At the r2SCAN meta-GGA level, the point defect H_i in cubic boron nitride shows a nearest-neighbour distance d_NN of H (neighbour: N), charge 0 of 1.05 Å and a nearest-neighbour distance d_NN of H (neighbour: B), charge -1 of 1.29 Å.